| Crystal | Symmetry | Case | Functional | Remark | Result |
|---|---|---|---|---|---|
| β-Ga2O3 | - | (Fe_Ga + Li_i) complex, charge +1, spin 5/2, on the Ga site with 6 O at a mean 2.00 Å, about C1 symmetry, nucleus: O with 1 Li at 1.83 Å, 2 Ga at 1.87 to 2.04 Å and 1 Fe at 2.00 Å, 2.0 Å from the atom with the most spin | DD-PBE0 on HSE06 geometries | - | ¹⁷O A_iso -12.7 MHz; ¹⁷O dipolar hyperfine coupling T (A∥ = a_iso + 2T) -2.39 MHz; ¹⁷O CQ 4.35 MHz; spin-up minus spin-down electron count in the atom's Voronoi cell 0.106 electrons |
| HfZrO4 | Pc | (La_Zr + W_Hf) complex, polar orthorhombic phase, Hf and Zr in alternate (001) planes, charge -2, spin 3/2, about C1 symmetry, nucleus: O with 1 Hf at 2.05 Å, 1 W at 2.11 Å, 1 Zr at 2.18 Å and 1 La at 2.83 Å, 2.11 Å from the atom with the most spin | PBEsol on HSE06 geometries | - | ¹⁷O A_iso -1.02 MHz; ¹⁷O dipolar hyperfine coupling T (A∥ = a_iso + 2T) 1.87 MHz; spin-up minus spin-down electron count in the atom's Voronoi cell 0.119 electrons |
| ZnO | - | (Ag_Zn + V_Zn) complex, charge +1, spin 1, about C1 symmetry, nucleus: O with 1 Ag at 1.89 Å and 2 Zn at 1.92 to 1.93 Å, 3.67 Å from the atom with the most spin | r²SCAN on HSE06 geometries | the ground state is unsure; in a test radical the isotropic part was over 25% off the all-electron value | ¹⁷O A_iso 0.20 MHz; ¹⁷O dipolar hyperfine coupling T (A∥ = a_iso + 2T) -0.95 MHz |
| alpha-Al2O3 | R-3c | (Mg_Al + Zr_Al) complex, charge -1, spin 1/2, about C1 symmetry, nucleus: O with 2 Al at 1.78 to 1.89 Å, 1 Mg at 1.98 Å and 1 Zr at 2.15 Å, 2.15 Å from the atom with the most spin | HSE06 | - | ¹⁷O A_iso -5.28 MHz; ¹⁷O dipolar hyperfine coupling T (A∥ = a_iso + 2T) -3.44 MHz; ¹⁷O CQ 2.05 MHz; EFG asymmetry (Vxx − Vyy)/Vzz 0.26; spin-up minus spin-down electron count in the atom's Voronoi cell 0.038 electrons; p contribution to the site's PAW-sphere spin magnetisation 0.007 electrons |
| MgO | - | Ni_Mg center, charge -1, spin 1/2, about D2h symmetry, nucleus: O with 5 Mg at 1.98 to 2.08 Å and 1 Ni at 2.26 Å, 2.26 Å from the atom with the most spin, mean of 2 alike | PBEsol on HSE06 geometries | not a gapped ground state in this method | ¹⁷O A_iso -0.58 MHz; ¹⁷O dipolar hyperfine coupling T (A∥ = a_iso + 2T) -2.77 MHz; ¹⁷O CQ -0.39 MHz; spin-up minus spin-down electron count in the atom's Voronoi cell 0.008 electrons |
| cubic Y2O3 | Ia-3 | Ge on Y's site next to interstitial H, charge +1, spin 1/2, on the Y site with 6 O at a mean 2.28 Å, about C1 symmetry, nucleus: O with 1 Ge at 1.85 Å and 3 Y at 2.33 to 2.54 Å, 1.85 Å from the atom with the most spin | PBEsol on HSE06 geometries | this charge is never the stable one | ¹⁷O A_iso -62.8 MHz; ¹⁷O dipolar hyperfine coupling T (A∥ = a_iso + 2T) -18.9 MHz; ¹⁷O CQ -4.64 MHz; spin-up minus spin-down electron count in the atom's Voronoi cell 0.121 electrons |
| baddeleyite-type HfO2 | - | (N_O + Li_i) complex, charge -1, spin 1/2, on the O site with 4 Hf at a mean 2.20 Å, about C1 symmetry, nucleus: O with 1 Li at 2.03 Å and 4 Hf at 2.14 to 2.30 Å, 3.93 Å from the atom with the most spin | r²SCAN on HSE06 geometries | this charge is never the stable one; in a test radical the isotropic part was over 25% off the all-electron value | ¹⁷O A_iso -9.70 MHz; ¹⁷O dipolar hyperfine coupling T (A∥ = a_iso + 2T) -3.79 MHz |
| monoclinic ZrO2 | P21/c | N on O's site next to Y on Zr's site, charge -1, spin 1/2, on the O site with 4 Zr at a mean 2.21 Å, about C1 symmetry, nucleus: O with 3 Zr at 2.14 to 2.21 Å and 1 Y at 2.25 Å, 2.75 Å from the atom with the most spin | HSE06 | this charge is never the stable one | ¹⁷O A_iso -6.63 MHz; ¹⁷O dipolar hyperfine coupling T (A∥ = a_iso + 2T) -4.05 MHz; ¹⁷O CQ 1.30 MHz; EFG asymmetry (Vxx − Vyy)/Vzz 0.63; spin-up minus spin-down electron count in the atom's Voronoi cell 0.022 electrons; s contribution to the site's PAW-sphere spin magnetisation 0.001 electrons |
| quartz (SiO2) | P3221 | (C_O + Li_i) complex, charge 0, spin 1/2, about C1 symmetry, nucleus: O with 2 Si at 1.60 Å, 2.79 Å from the atom with the most spin | DD-PBE0 on HSE06 geometries | - | ¹⁷O A_iso -3.86 MHz; ¹⁷O dipolar hyperfine coupling T (A∥ = a_iso + 2T) -2.83 MHz; ¹⁷O CQ -5.83 MHz; spin-up minus spin-down electron count in the atom's Voronoi cell 0.015 electrons |
| tetragonal SrTiO3 | - | W_Ti center, charge +1, spin 1/2, about C1 symmetry, nucleus: O with 1 Ti at 1.95 Å, 1 W at 1.97 Å and 2 Sr at 2.74 to 2.76 Å, 1.97 Å from the atom with the most spin | HSE06 | some of the distortion may be the host's own | ¹⁷O A_iso 4.55 MHz; ¹⁷O dipolar hyperfine coupling T (A∥ = a_iso + 2T) -1.44 MHz; ¹⁷O CQ -1.65 MHz; EFG asymmetry (Vxx − Vyy)/Vzz 0.26; spin-up minus spin-down electron count in the atom's Voronoi cell 0.025 electrons; s contribution to the site's PAW-sphere spin magnetisation -0.001 electrons |
| A-La2O3 | - | (Ge_La + V_La) complex, charge -1, spin 1/2, about C1 symmetry, nucleus: O with 4 La at 2.37 to 2.48 Å, 2.78 Å from the atom with the most spin | HSE06 | this charge is never the stable one | ¹⁷O A_iso -8.20 MHz; ¹⁷O dipolar hyperfine coupling T (A∥ = a_iso + 2T) -9.41 MHz; ¹⁷O CQ -1.14 MHz; EFG asymmetry (Vxx − Vyy)/Vzz 0.09; spin-up minus spin-down electron count in the atom's Voronoi cell 0.053 electrons; s contribution to the site's PAW-sphere spin magnetisation 0.001 electrons |
| HfSiO4 | I41/amd | (Si_Hf + Si_Hf) complex, charge -1, spin 1/2, about C1 symmetry, nucleus: O with 2 Si at 1.64 to 2.07 Å and 1 Hf at 2.18 Å, 2.07 Å from the atom with the most spin | PBEsol on HSE06 geometries | this charge is never the stable one | ¹⁷O A_iso -48.4 MHz; ¹⁷O dipolar hyperfine coupling T (A∥ = a_iso + 2T) -10.3 MHz; ¹⁷O CQ 3.71 MHz; spin-up minus spin-down electron count in the atom's Voronoi cell 0.071 electrons |